DFT results

Calculations on Au2SbS2 (C2/m, No. 12) with r2SCAN+rVV10 (remark: without LO-TO splitting) yield a top zone-centre optical mode of 360 cm-1.
Calculations on NaErGeO4 (Pnma, No. 62) (T/K = 600) with r2SCAN yield a phonon thermal conductivity (κph) of 2.5 W/mK, a kL (no isotope scattering) of 2.5 W/mK, a κ_lat (grain size 100 nm) of 2.0 W/mK, a lattice component of thermal diffusivity of 0.88 mm²/s, a volumetric heat capacity at constant volume of 2.84 MJ/(m³ K) and a heat-capacity-weighted anharmonic linewidth (% of frequency) of 4.6.
With r2SCAN+rVV10, we obtain for CaIn2Se4 (Cccm, No. 66) a 1D u_rms(Ca) at 0 K of 0.062 angstrom, a 1D u_rms(In) at 0 K of 0.043 angstrom and a 1D u_rms(Se) at 0 K of 0.046 angstrom.
Calculations on Y2VIr3 (R-3m, No. 166) with PBEsol with spin–orbit coupling yield a superconducting Tc (mu* = 0.10) of 0.37 K and a superconducting Tc (mu* = 0.16) of 0.00 K.
Calculations on Hf2SeS3 (P-3m1, No. 164) (T/K = 300) with r2SCAN+rVV10 yield a phonon thermal conductivity (κph) of 9.1 W/mK, a kL (no isotope scattering) of 9.1 W/mK, a κ_lat (grain size 100 nm) of 4.5 W/mK, a lattice component of thermal diffusivity of 5.5 mm²/s, a volumetric heat capacity at constant volume of 1.64 MJ/(m³ K) and a heat-capacity-weighted anharmonic linewidth (% of frequency) of 2.8.
Calculations on In2GeSe (I-42d, No. 122) (T/K = 300) with r2SCAN+rVV10 yield a phonon thermal conductivity (κph) of 6.4 W/mK, a kL (no isotope scattering) of 6.5 W/mK, a κ_lat (grain size 100 nm) of 3.1 W/mK, a lattice component of thermal diffusivity of 4.7 mm²/s, a volumetric heat capacity at constant volume of 1.36 MJ/(m³ K) and a heat-capacity-weighted anharmonic linewidth (% of frequency) of 1.6.
Calculations on CaGeSe2 (Pm, No. 6) with r2SCAN and r2SCAN+rVV10 (remark: signs depend on the cell's orientation) yield a 62 component of the linear electro-optic tensor r of -70.6 pm/V, a 33 component of the linear electro-optic tensor r of 20.9 pm/V, a 11 component of the linear electro-optic tensor r of -13.1 pm/V, a 21 component of the linear electro-optic tensor r of -12.6 pm/V, a 31 component of the linear electro-optic tensor r of 4.45 pm/V and a 13 component of the linear electro-optic tensor r of -3.40 pm/V.
Calculations on Cu3NbTe3Se (R3m, No. 160) with r2SCAN with spin–orbit coupling (remark: The undoped crystal's own electrons and holes change the coefficient by 10 μV/K or more up to 10¹⁸ per cm³ at 900 K, and the second set's often at heavier doping and lower temperature too. Those values hang on the gap, and on giving electrons and holes the same relaxation time. r2SCAN usually makes a gap too narrow. HSE06 gives these bands a gap of 1.40 eV) yield a σ/τ (undoped, 600 K) of 0.00043 ×10¹⁸ per Ω m s and a σ/τ (undoped, 900 K) of 0.019 ×10¹⁸ per Ω m s.
With HSE06, we obtain for the 2p3/2 core orbital of aluminum in AlTa7N8 (Fm-3m, No. 225) a core-level binding energy referenced to the Fermi level of 74.10 eV.
With r2SCAN+rVV10, we obtain for MoTeS (R3m, No. 160) a 1D u_rms(Mo) at 298 K of 0.071 angstrom, a 1D u_rms(Te) at 298 K of 0.078 angstrom and a 1D u_rms(S) at 298 K of 0.080 angstrom.
With r2SCAN, we obtain for Na2MoO4 (Fd-3m) a cv at 298 K of 0.660 J/(g K).
With r2SCAN+rVV10, we obtain for MnSnS3 (Pnma, No. 62) (T/K = 300) a phonon frequency below which 50% of the heat is carried for a grain size of 100 nm of 86 cm-1 and a phonon frequency below which 90% of the heat is carried for a grain size of 100 nm of 194 cm-1.
Calculations on conduction-band electrons in Li2CeP2 (P-3m1, No. 164) with r2SCAN with spin–orbit coupling (remark: The undoped crystal's own electrons and holes change the coefficient by 10 μV/K or more up to 10¹⁹ per cm³ at 600 K and up to 10²¹ at 900 K, and the second set's often at heavier doping and lower temperature too. Those values, of which some even have their sign reversed, hang on the gap, and on giving electrons and holes the same relaxation time. r2SCAN usually makes a gap too narrow. HSE06 gives these bands a gap of 1.36 eV; The electrons are so heavy that they may hop rather than move in bands, which the calculation assumes) yield a thermoelectric power (TEP) at 600 K with doping of 1e+18 per cubic centimetre of 753 uV/K, a thermoelectric power (TEP) at 600 K with doping of 1e+19 per cubic centimetre of -361 uV/K, a thermoelectric power (TEP) at 600 K with doping of 1e+20 per cubic centimetre of -581 uV/K and a thermoelectric power (TEP) at 600 K with doping of 1e+21 per cubic centimetre of -390 uV/K.
With r2SCAN with spin–orbit coupling, we obtain for YMgIn (P-62m, No. 189) (remark: The undoped crystal's own electrons and holes change the coefficient by 10 μV/K or more up to 10²⁰ per cm³ at 300 K, up to 10²¹ at 600 K and up to 10²¹ at 900 K, and the second set's often at heavier doping and lower temperature too. Those values, of which some even have their sign reversed, hang on the overlap, and on giving electrons and holes the same relaxation time. r2SCAN can close a real gap. HSE06 gives these bands no gap) a σ/τ (undoped, 300 K) of 54 ×10¹⁸ per Ω m s, a σ/τ (undoped, 600 K) of 55 ×10¹⁸ per Ω m s and a σ/τ (undoped, 900 K) of 57 ×10¹⁸ per Ω m s.
With r2SCAN with spin–orbit coupling, we obtain for mobile holes (h⁺) in TiGeO4 (P21/c, No. 14) a thermoelectric power (TEP) at 900 K with doping of 1e+18 per cubic centimetre of 704 uV/K, a thermoelectric power (TEP) at 900 K with doping of 1e+19 per cubic centimetre of 505 uV/K, a thermoelectric power (TEP) at 900 K with doping of 1e+20 per cubic centimetre of 309 uV/K and a thermoelectric power (TEP) at 900 K with doping of 1e+21 per cubic centimetre of 133 uV/K.
With r2SCAN, we obtain for SrPdIrO6 (P-31c, No. 163) (T/K = 300) a frequency ω at which the normalized cumulative κL reaches 50% of 66 cm-1 and a frequency ω at which the normalized cumulative κL reaches 90% of 156 cm-1.
With r2SCAN, we obtain for ScInO3 (R-3, No. 148) a u_rms,∥c(Sc, 298 K) of 0.067 angstrom, a u_rms of Sc perpendicular to c at 298 K of 0.063 angstrom, a u_rms,∥c(In, 298 K) of 0.066 angstrom, a u_rms of In perpendicular to c at 298 K of 0.061 angstrom, a u_rms,∥c(O, 298 K) of 0.078 angstrom and a u_rms of O perpendicular to c at 298 K of 0.072 angstrom.
With r2SCAN, we obtain for terbium(III) arsenate (TbAsO4) (I41/amd, No. 141) a cv at 298 K of 0.370 J/(g K).
Calculations on Ni2CoTeO6 (R3) (at 600 K) with r2SCAN+U yield a cubic anharmonic force as a percentage of the harmonic force at classical thermal displacements of 20, a percentage of the inverse lifetime of heat-carrying phonons due to four-phonon collisions of 8 and a wave-like tunneling share of κL in percent of 8.
Calculations on BaSn3S6 (P21/m) with r2SCAN+rVV10 yield a 1D u_rms(Ba) at 298 K of 0.106 angstrom, a 1D u_rms(Sn) at 298 K of 0.117 angstrom and a 1D u_rms(S) at 298 K of 0.111 angstrom.
Calculations on conduction-band electrons in elpasolite Cs2NaYBr6 (Fm-3m, No. 225) with r2SCAN with spin–orbit coupling yield a thermoelectric power (TEP) at 900 K with doping of 1e+18 per cubic centimetre of -789 uV/K, a thermoelectric power (TEP) at 900 K with doping of 1e+19 per cubic centimetre of -591 uV/K, a thermoelectric power (TEP) at 900 K with doping of 1e+20 per cubic centimetre of -392 uV/K and a thermoelectric power (TEP) at 900 K with doping of 1e+21 per cubic centimetre of -196 uV/K.
Calculations on Ag2Al2SeS3 (C2) with r2SCAN yield a calculated Eg of 2.3 eV.
With r2SCAN, we obtain for PbGe(PO4)2 (C2/c) (at 300 K) a phonon frequency below which 50% of the heat is carried for a grain size of 100 nm of 142 cm-1 and a phonon frequency below which 90% of the heat is carried for a grain size of 100 nm of 428 cm-1.
With r2SCAN, we obtain for Ca2Zr7O16 (R-3, No. 148) (T/K = 300) a cubic anharmonic force as a percentage of the harmonic force at classical thermal displacements of 13, a percentage of the inverse lifetime of heat-carrying phonons due to four-phonon collisions of 5 and a wave-like tunneling share of κL in percent of 16.
Calculations on Li2Nb4O11 (C2/m, No. 12) with r2SCAN+rVV10 (remark: has imaginary modes) yield a minimum phonon frequency (negative if imaginary) of -160 cm-1, a phonon cutoff frequency of 969 cm-1 and a highest LO phonon frequency at Γ of 967 cm-1.
Calculations on Li4SrCaSi2O8 (Pbcm, No. 57) with r2SCAN yield a vibrational free energy F_vib at T = 50 K of 82 meV/atom, a vibrational free energy F_vib at T = 100 K of 81 meV/atom, a vibrational free energy F_vib at T = 200 K of 75 meV/atom, a vibrational free energy F_vib at T = 298 K of 63 meV/atom, a vibrational free energy F_vib at T = 600 K of -9 meV/atom and a vibrational free energy F_vib at T = 1000 K of -156 meV/atom.
Calculations on Ba4Hf3O10 (I4/mmm, No. 139) (T/K = 600) with r2SCAN yield a frequency ω at which the normalized cumulative κL reaches 50% of 69 cm-1 and a frequency ω at which the normalized cumulative κL reaches 90% of 317 cm-1.
With HSE06 with spin–orbit coupling, we obtain for mobile holes (h⁺) in Sr3CaPtO6 (R-3c, No. 167) (remark: The holes are so heavy that they may hop rather than move in bands, which the calculation assumes) a thermoelectric power (TEP) at 900 K with doping of 1e+18 per cubic centimetre of 798 uV/K, a thermoelectric power (TEP) at 900 K with doping of 1e+19 per cubic centimetre of 600 uV/K, a thermoelectric power (TEP) at 900 K with doping of 1e+20 per cubic centimetre of 401 uV/K and a thermoelectric power (TEP) at 900 K with doping of 1e+21 per cubic centimetre of 199 uV/K.
With r2SCAN, we obtain for NiAs-type PtSn (T/K = 600) (remark: metallic, and in good metals electrons carry most of the heat; by r2SCAN, their part is 96 W/(m K) at 300 K; the lattice part leaves out scattering by electrons, so may be too high) a lattice thermal conductivity along the a axis of 1.9 W/mK, a lattice thermal conductivity κl in the b direction of 1.9 W/mK and a κL,c of 2.2 W/mK.
With r2SCAN, we obtain for Fe2AsP3 (Pm, No. 6) a shortest Fe–P bond length of 2.21 angstrom and a shortest As–P bond length of 2.32 angstrom.
With HSE06 with spin–orbit coupling, we obtain for mobile holes (h⁺) in AgCd2InSe4 (I-42m, No. 121) a thermoelectric power (TEP) at 600 K with doping of 1e+18 per cubic centimetre of 601 uV/K, a thermoelectric power (TEP) at 600 K with doping of 1e+19 per cubic centimetre of 405 uV/K, a thermoelectric power (TEP) at 600 K with doping of 1e+20 per cubic centimetre of 223 uV/K and a thermoelectric power (TEP) at 600 K with doping of 1e+21 per cubic centimetre of 94 uV/K.
Calculations on MgZn4Se5 (P3m1, No. 156) with r2SCAN yield a largest longitudinal piezoelectric stress constant of 0.13 C/m², a largest longitudinal piezoelectric charge coefficient of 2.5 pC/N, a largest piezoelectric shear constant d of 4.8 pC/N, a magnitude of the hydrostatic piezoelectric coefficient dh of 0.6 pC/N, a largest longitudinal open-circuit electric field per unit uniaxial stress of 31.9 mV m/N and a maximum thickness-mode electromechanical coupling coefficient k_t² of 0.2 %.